DFT results

* tetragonal NbRu₆Ta (P4/mmm), +1.6% (001) biaxial strain: PET-MAD-S 1.6 (machine-learned potential) volume 14.7 Å³ per atom